| formula | case | functional | remark | result |
|---|---|---|---|---|
| wz-CoO(0001) with 5.7 bridging OH nm⁻², as a model of the native oxide on cobalt | reaction C2H3O2* + H2 → AcOH + H* at a full inhibitor layer of acetic acid (bound by AcOH + OH* → C2H3O2* + H2O; 5.7 per nm²), surface cell area 1.40 nm², p = 10 Pa | transition-state theory on optB88-vdW//r2SCAN+rVV10 | r2SCAN+rVV10 missed its lab check on layers' densities and losses; a higher saddle may lie on the way; the saddle may be that of another motion; the top comes before the co-reactant splits; this method nearly closes the oxide's gap | Arrhenius parameter E_a for the rate constant from the adsorbed state at 250 °C 0.94 eV; base-10 logarithm of the unimolecular rate constant from the adsorbed state in s⁻¹ at 250 °C 2.9; lg(k_rev/s⁻¹), T = 250 °C 10.5; log10 of the reaction probability at 250 °C -14.8 |
| hydroxylated (-111) surface of monoclinic ZrO2, with 4.5 bridging OH groups per nm² | reaction O-H* + Ru(tmm)(CO)3 → O-Ru(CO)3(tmm·H)* (Ru(tmm)(CO)3 = tricarbonyl(trimethylenemethane)ruthenium) at a full inhibitor layer of trimethoxy(propyl)silane (bound by Si(nPr)(OMe)3 + H* → SiC5H13O2* + CH4O; 2.3 per nm²), less one molecule per cell,, surface cell area 1.33 nm², p = 10 Pa | transition-state theory on ωB97M-V//r2SCAN+rVV10 | not checked against measurements; from a constrained structure, not a true saddle; the true top may be higher; with estimated vibrations | Arrhenius parameter E_a for the rate constant from the adsorbed state at 250 °C 1.46 eV; base-10 logarithm of the unimolecular rate constant from the adsorbed state in s⁻¹ at 250 °C -1.5; lg(k_rev/s⁻¹), T = 250 °C 7.3; log10 of the forward rate per site in s⁻¹ at 250 °C, ignoring the reverse reaction -3.0 |
| bare Cu(111) | reaction Hf(MeCp)2Me(OMe) → Hf(MeCp)2(OMe)* + Me* (Hf(MeCp)2Me(OMe) = methoxo(methyl)bis(methylcyclopentadienyl)hafnium) at a full inhibitor layer of butanethiol (bound by BuSH → C4H9S* + ½ H2; 6.1 per nm²), less one molecule per cell,, 1.48 nm² cell, gas at 10 Pa | transition-state theory on optB88-vdW//r2SCAN+rVV10 | not checked against measurements; a lower path may exist; a surface atom is drawn up, over an unknown barrier; an unconfirmed saddle; with estimated vibrations | Arrhenius parameter E_a for the rate constant from the adsorbed state at 250 °C 2.76 eV; base-10 logarithm of the unimolecular rate constant from the adsorbed state in s⁻¹ at 250 °C -15.0; log10 of the forward rate per site in s⁻¹ at 250 °C, ignoring the reverse reaction -21.7 |
| TiN (100), bare | reaction HfCl4 → HfCl3* + Cl* at a full inhibitor layer of aniline (bound by aniline → C6H6N* + ½ H2; 4.5 per nm²), less one molecule per cell,, surface cell area 1.78 nm², p = 10 Pa | transition-state theory on optB88-vdW//r2SCAN+rVV10 | not checked against measurements; from a constrained structure, not a true saddle; the top may be a constrained point on the way into the layer; with estimated vibrations | Arrhenius parameter E_a for the rate constant from the adsorbed state at 250 °C 0.50 eV; base-10 logarithm of the unimolecular rate constant from the adsorbed state in s⁻¹ at 250 °C 8.7; lg(k_rev/s⁻¹), T = 250 °C -9.3; log10 of the reaction probability at 250 °C -2.2 |